DFT results

cluster of 4 Pt atoms on the clean rutile TiO₂(110) surface, energetically best arrangement flat on the substrate | r2SCAN+rVV10 (remark: depends on the slab's thickness) | minimum Pt–Pt distance within the cluster: 2.46 Å | nearest-neighbor distance to a surface O atom: 2.16 Å | total Bader charge of the cluster: 0.43 e | μ_spin(cluster), Hirshfeld: 0.0 μB | E_adh (vs. isolated cluster at its as-adsorbed geometry, positive if bound): 5.61 eV
2-atom Pt nanocluster on β-Si₃N₄(101̄0) whose surface holds 4.5 NH₂ and 4.5 NH per nm², energetically best arrangement flat on the substrate | r2SCAN+rVV10 (remark: may include a change of the surface itself; a lower flat form between the capping groups may have been missed) | minimum Pt–Pt distance within the cluster: 2.37 Å | nearest-neighbor distance to a surface N atom: 2.26 Å | total Bader charge of the cluster: -0.24 e | μ_spin(cluster), Hirshfeld: 1.9 μB | E_adh (vs. isolated cluster at its as-adsorbed geometry, positive if bound): 3.16 eV